Calculated properties

Ru3O8 in Pmma, #51; r2SCAN; total magnetic moment per atom: 0.00 Bohr magnetons per atom
Ba2Sr2Ga5AlO12Te in C2, #5; r2SCAN; total magnetic moment per atom: 0.00 Bohr magnetons per atom